Calculated properties

| Compound | Functional | Remark | Log10 of the doping limit per cm³ |
|---|---|---|---|
| MoS2, doped with 10^19.5 cm⁻³ Nb, grown at 1100 °C with anion share 0.85 | r²SCAN | in holes, at the solubility limit | 20.89 |